Simulation summary

[hybrid DFT (HSE06)] β-Si3N4, Ti interstitial (remark: a lower state may be missing; less sure for a partly filled d or f shell; a charge may not be stable; the carriers may be the host's own; the host's gap may be too narrow; this method missed its lab check): charge-state transition level (-1/-4) referenced to the VBM = 5.65 eV, charge-state transition level (-1/-4) under the CBM = 0.12 eV
[PBE0-D3(BJ)//ωB97X-D3(BJ)] the gas-phase dissociative electron attachment e⁻ + ZrClBr → ZrCl + Br⁻ (remark: not checked against measurements; a ground state's spin is unsure): thermochemical threshold E_th(0 K) = 1.36 eV
[HSE06 ΔSCF on r2SCAN+rVV10 geometries] α-cristobalite SiO2(101) surface with 4.9 single silanol groups per nm², Si atom (in C6H15O3Si; bonded to 3 O, and to O of the surface) of the adsorbed product of the step O-H* + Si(OEt)4 → O-Si(OEt)3* + EtOH, coverage 0.61 per nm² (remark: not checked against measurements; the product may have lower forms): core-level Si 2p3/2 binding-energy shift (relative to Si bonded to 4 O in gaseous Si(OEt)4) = 0.77 eV
[r2SCAN+rVV10] wurtzite-structure Al0.75Sc0.25N with 6.25% cation-site occupancy by zirconium and 2.08% charge-compensating metal-site vacancies, (0001) film at -2% biaxial strain, one quasi-random Al32Sc12Zr3N48 cell, single domain (remark: not checked against measurements): C11 = 319 GPa, C12 = 170 GPa, C13 = 131 GPa, C33 = 246 GPa, C44 = 91 GPa
[r2SCAN+rVV10] non-crystalline HfO2 with 6.7 surface OH groups per square nanometer, reaction Si(nBu)(OH)3 → Si(nBu)(OH)2* + OH* (Si(nBu)(OH)3 = butyltrihydroxysilane), 1.19 nm² cell (remark: one patch of a glass that a learned potential made; other bonds change too): d_TS(Si–O) of the bond formed in the reaction = 1.71 Å, d_TS(O–Hf) of the bond formed in the reaction = 2.12 Å, d_TS(Si–O) of the bond cleaved in the reaction = 2.28 Å, lower bound on the imaginary frequency of the transition state = 88 cm⁻¹
[r2SCAN+rVV10] zb-GaN:Nd with Nd on 8.33% of cation sites, stress-free, one quasi-random Ga44Nd4N48 cell (remark: not checked against measurements; sensitive to the k-mesh or electronic state): E − E_wz = 20.8 meV per formula unit
[r2SCAN on HSE06 geometries] Si, complex formed by an O interstitial and a F interstitial, charge 0, spin 1/2, about Cs symmetry, nucleus: Si with 4 Si at 2.35 to 2.37 Å, 3.16 Å from the atom with the most spin, mean of 2 alike (remark: this charge is never the stable one): integrated spin magnetization in the atom's Voronoi volume = 0.025 electrons
[PBE0-D3(BJ)] gas-phase reaction Zr(NHMe)(NMe2)3 → ZrH(NMe2)3 + HN=CH2: size of the imaginary frequency along the reaction coordinate at the transition state = 147 cm⁻¹, C-H distance of the breaking bond at the TS = 2.428 Å, Zr-N distance of the breaking bond at the TS = 2.532 Å, d(Zr-H) of the forming bond in the transition state = 1.927 Å
[ωB97M-V//ωB97X-D3(BJ)] gas-phase dissociative electron attachment e⁻ + ZnCpCl → ZnCp + Cl⁻ (remark: not checked against measurements): thermochemical threshold E_th(0 K) = 0.81 eV
[DFT (r2SCAN)] Σ31 (651)[-111] symmetric tilt grain boundary in rock-salt TiN: smallest distance between two N atoms = 2.58 Å, minimum N-Ti internuclear distance = 1.91 Å, smallest distance between two Ti atoms = 2.63 Å
[ωB97M-V//r2SCAN+rVV10] SF6 on fluorinated monoclinic ZrO2(-111) with 18.0 F/nm², coverage 0.75 per nm², intact (remark: not checked against measurements; the surface is metastable, as it has a lower form): adsorption energy (negative if bound) = -0.34 eV
[RPBE] cubic Rh (Fm-3m, #225), hop of a single Sn impurity into an adjacent Rh vacancy, 2.69 Å jump with fractional vector 0, 0.5, 0.5 (remark: not checked against measurements): energy barrier E_b = 0.70 eV